Simulation summary

LDA gives Cu$_{3}$W (P4/mmm) (remark: doubtful: it includes the strain energy of another functional's geometry) a heat of formation of 0.21 eV atom⁻¹.
PET-OMat-S (machine-learned potential) predicts that HgSSe$_{3}$Zn$_{3}$ (Cm) has a heat of formation of -0.58 eV atom⁻¹.
r2SCAN gives Al$_{3}$Au$_{5}$ (P4/mmm) a heat of formation of -0.31 eV atom⁻¹.
r2SCAN gives MnTaTi$_{2}$ (I4/mmm) (remark: doubtful: it includes the strain energy of another functional's geometry) a heat of formation of -0.01 eV atom⁻¹.
SevenNet-l3i5 (machine-learned potential) gives NiCo2CuSn4 (C2/m) a heat of formation of -0.07 eV atom⁻¹.
LDA gives Ni$_{4}$Ta$_{3}$ (I4/mmm) (remark: doubtful: it includes the strain energy of another functional's geometry) a heat of formation of -0.29 eV atom⁻¹.
r2SCAN predicts that GeNa$_{2}$SnZn$_{2}$ (P$\bar{6}$m2) has a heat of formation of -0.09 eV atom⁻¹.
r2SCAN gives C$_{3}$Ge$_{3}$Sn$_{4}$ (R3m) a heat of formation of 0.65 eV atom⁻¹.
GAM predicts that CuPt$_{5}$ (P$\bar{6}$m2) (remark: doubtful: it includes the strain energy of another functional's geometry) has a heat of formation of 0.03 eV atom⁻¹.
PET-OMAD-S (machine-learned potential) predicts that GaPtZr$_{4}$ (I422) has a heat of formation of -0.60 eV atom⁻¹.
PET-OMat-S (machine-learned potential) gives Al$_{2}$Cu$_{3}$Y (Cmmm) a heat of formation of -0.41 eV atom⁻¹.
PBEsol gives N$_{2}$Ni$_{3}$ (R$\bar{3}$c) a heat of formation of 0.37 eV atom⁻¹.
PET-OMat-S (machine-learned potential) gives Mn$_{4}$Pt$_{5}$ (I4/mmm) (remark: not the ground state) a heat of formation of -0.31 eV atom⁻¹.
MS1 gives Ag$_{3}$GaTe$_{4}$ (I$\bar{4}$2m) (remark: doubtful: it includes the strain energy of another functional's geometry) a heat of formation of -0.13 eV atom⁻¹.
r2SCAN predicts that As$_{3}$Ga$_{2}$In$_{2}$Sb (Cm) has a heat of formation of -0.30 eV atom⁻¹.
AM05 gives CuAl5Se8 (F-43m) (remark: doubtful: it includes the strain energy of another functional's geometry) a heat of formation of -0.75 eV atom⁻¹.